[r2SCAN+rVV10] a-C:H with a hydrogen content of 36 at.% (simulation cell C₉₆H₅₄), reaction C=C + NH3 → C(NH2)-CH of one molecule with one C=C bond, at one 1.34 Å bond picked as typical, with the attacked C bonded to 1 H and 2 C, and the double bond's other C to 3 C at angles of 117° and 126° to the bond, with the molecule beside it, before it reacts (remark: the glass is a bond-switching model): distance from the attacked C to the double bond's other C = 1.34 Å, distance from the attacked C to the molecule's N = 3.11 Å, distance from the molecule's N to the transferred H = 1.02 Å, distance from the double bond's other C to the transferred H = 3.83 Å
[ωB97M-V//r2SCAN+rVV10] MgF₂(110) facet, reaction Mg(OCH3)* + F* + Si(CH3)3(OCH3)(g) → Mg(OCH3)2* + SiF(CH3)3(g) at a top Mg atom (originally bonded to 5 F), 1.58 nm² surface cell (remark: not checked against measurements; a state may be metastable): reaction energy of the ligand's uptake = 0.14 eV
[DFT-r2SCAN] HfO2 (Pca21), N on O's site, on the O site with 3 Hf neighbours at a mean 2.10 Å, net spin 1 μB at charge +4 and 0 μB at charge +3 (remark: it has rearranged away from the named sites; one charge is never the lowest (negative U); such energies were too low in their lab check): vertical emission energy if radiative (electron capture at charge +4) = 3.42 eV, vertical photoionization energy (hole release from charge +4) = 1.52 eV
[r2SCAN on r2SCAN+rVV10 geometries] Ru(0001), with a full layer of H in fcc hollows, intact adsorbed CF2, coverage 0.99 per nm² (remark: at best metastable, as a reacted form is lower; a bond of the surface opens): work function with the adsorbate = 5.20 eV
[optB88-vdW//rev-vdW-DF2] dissociation of adsorbed CH₂OH into adsorbed CHOH and H on Mo/Si-terminated tetragonal MoSi₂(110) (remark: the same calculation in rev-vdW-DF2 missed its lab check): activation barrier from the adsorbed reactant = 0.86 eV
[B3LYP-D4/C-PCM] first transition state in the aqueous cleavage of the Si-F bond of Si(SiH3)3-F (a cluster model of silicon after a halogen's etch) by water, 2 further explicit waters, in pure water, associative path; at this point: Si-O forms: Si-F distance (bond to the leaving group) = 1.722 Å, magnitude of the imaginary frequency = 59 cm-1, Si-O distance (forming bond) = 1.901 Å, angle between the forming bond and the bond to the leaving group = 81 degrees
[ωB97M-V/SMD//B3LYP-D4] Si–N bond cleavage by aqueous HF₂⁻ in the silicon nitride cluster model SiF₃-N(SiH₃)₂, 6 extra explicit H2O, [etchant] = 1 M, associative pathway (remark: this method missed its lab check): Gibbs energy of the reactant complex relative to the separated reactants (25 °C) = 29.8 kJ/mol, Gibbs energy of the first intermediate relative to the separated reactants (adduct, 25 °C) = -23.0 kJ/mol, Gibbs energy of the second transition state relative to the separated reactants (Si-F forms and H transfer, 25 °C) = 7.0 kJ/mol, Gibbs energy of the second intermediate relative to the separated reactants (adduct, 25 °C) = -27.0 kJ/mol, Gibbs energy of the third transition state relative to the separated reactants (2 H transfers, 25 °C) = -10.4 kJ/mol, Gibbs energy of the third intermediate relative to the separated reactants (adduct, 25 °C) = -68.0 kJ/mol
[transition-state theory on HSE06-D3(BJ)//r2SCAN+rVV10] a-SiO₂ (4.1 F/nm²), etch step (*O)SiF3 + HF(g) → *OH + SiF4(g) (HF breaking the last Si-O back bond; once the site has reacted with 2 HF), Si center with bond distances of 1.56, 1.57 and 1.57 Å to F and 1.60 Å to O before reaction, 1.60 Å bond cleaved, 1.45 nm² simulation cell (remark: r2SCAN+rVV10 missed its lab check on barriers; one patch of a glass that a learned potential made; one site of one small amorphous model; the surface is metastable, as it has a lower form): log10 of the rate of crossing the barrier in s⁻¹ (from the gas at 1 Torr, per free site, 25 °C) = -11.3, log10 of the rate of crossing the barrier in s⁻¹ (from the gas at 1 Torr, per free site, 250 °C) = -5.6, log10 of the rate of crossing the barrier in s⁻¹ (from the gas at 1 Torr, per free site, 600 °C) = -2.5, log10 of the rate constant of crossing the barrier in s⁻¹ (from the adsorbed state, 25 °C) = -7.0, log10 of the rate constant of crossing the barrier in s⁻¹ (from the adsorbed state, 250 °C) = 0.9, log10 of the rate constant of crossing the barrier in s⁻¹ (from the adsorbed state, 600 °C) = 5.1
[r2SCAN+rVV10] pristine GaN (101̄0) facet, F atom (bonded to Si, and to Ga of the surface; F-Si 1.92 Å, F-surface Ga 1.92 Å) of intact adsorbed SiF4, coverage 1.01 × 10¹⁴ cm⁻² (remark: partly dissociated, with a bond stretched by over 18%): height above the adsorbate-free surface's top heavy atom = 1.8 Å
[DFT-r2SCAN] amorphous In-Zn oxide (In:Zn = 2:1), In atom (bonded to 5 O and 1 H; to 6 O without the defect; 2.02 Å from the defect) at an O vacancy holding one H (charge +1; as H on metal; the missing O was bonded to 3 In; nearest metals In at 2.0 Å, In at 2.3 Å, In at 3.4 Å, In at 3.6 Å and In at 3.8 Å) (remark: such values missed their lab check, which had only other elements; a learned potential made the glass): quadrupole coupling C_Q of ¹¹⁵In = -128 MHz, field-gradient asymmetry η = 0.45
[PBEsol on r2SCAN+rVV10 geometries] free-standing (010) nanosheet of β-Ga₂O₃ (C2/m) containing 10 layers of cations, atomic oxygen chemisorbed as peroxide, 3 per side in each 69 Å² surface cell, axes of the 12.2 × 3.0 × 5.8 Å cell (remark: not checked against measurements): surface energy (mean of both faces, relative to the crystal and free O2 at 0 K) = 1.66 J/m², energy relative to the bulk β (C2/m) phase and free O2 at 0 K = 357.6 meV per cation, energy change from the bare film (per O added as a peroxide, taking up O2, negative if favorable) = 0.426 eV, magnitude of the difference between its faces' vacuum levels = 0.00 eV
[optB88-vdW//rev-vdW-DF2] reaction 5 TiCpCl3(g) + 7 SiH3N(CH3)2(g) → Ti5Si3(s) + 4 cyclo[CH(SiH3)CHCHCHCH](g) + CpH(g) + 7 CH3NCH2(g) + 15 HCl(g) (remark: this method missed its lab check, putting depositions too far uphill): electronic reaction energy = 29.35 eV, reaction free energy with each gas at 1 bar (200 °C) = 18.04 eV, reaction free energy with each gas at 1 bar (300 °C) = 16.00 eV, reaction free energy with each gas at 1 bar (400 °C) = 13.95 eV
[r2SCAN ΔSCF on r2SCAN+rVV10 geometries] zinc-blende ZnS(110), with one H2S for each top Zn, a third of them split into SH and H, N atom (in C2H8N, which has no bond to the surface; bonded to 2 H and 2 C; donating 2 H bonds to S) of reacted HNMe2 (turned into C2H8N (with H from the slab, with no bond to the surface)), coverage 0.82 per nm² (remark: its lab check passed, but had no case like this; the surface is metastable, as it has a lower form; other products may be lower): core-level N 1s binding energy (from the vacuum level of the adsorbate-free surface, calibrated to one measured line) = 406.74 eV
[r2SCAN+rVV10] hydroxylated anatase TiO2(001), with 4.7 terminal OH per nm², reaction O-H* + TiCp(OMe)3 → O-Ti(C5H5)(OMe)2* + MeOH (first ligand exchange), 1.28 nm² cell (remark: this method missed its lab check on barriers; a higher saddle may lie on the way; a lower path may exist): activation barrier (from the adsorbed state) = 0.67 eV, transition-state energy (relative to the separated reactants) = -0.73 eV, reverse barrier (from the adsorbed products) = 0.28 eV, overall barrier (largest rise from any state to a later one, desorption included) = 0.86 eV
[DFT-r2SCAN] amorphous gallium zinc oxide with an atomic Ga:Zn ratio of 5:1, O atom (bonded to 3 Ga; 2.67 Å from the defect) (the lower in coupling of 2 such) at an O vacancy holding two H (charge +2; as one H on metal and a hydroxyl; the missing O was bonded to 3 Ga; nearest metals Ga at 1.8 Å, Ga at 1.8 Å, Ga at 2.5 Å, Ga at 3.3 Å and Ga at 3.4 Å) (remark: such values missed their lab check; a learned potential made the glass; the sign means little, as η is near 1): quadrupole coupling C_Q of ¹⁷O = -3.49 MHz, field-gradient asymmetry η = 0.90
[PBEsol ΔSCF on r2SCAN+rVV10 geometries] Ir(111) with a quarter monolayer of O adsorbed at fcc hollows in a (2×2) pattern, Si atom (bonded to 3 H and N) of intact adsorbed SiH3(NMe2), coverage 0.98 × 10¹⁴ cm⁻² (remark: its lab check passed, but had no case like this; at best metastable, as a reacted form is lower): core-level Si 2p3/2 binding energy (from the Fermi level, calibrated to one measured line) = 100.56 eV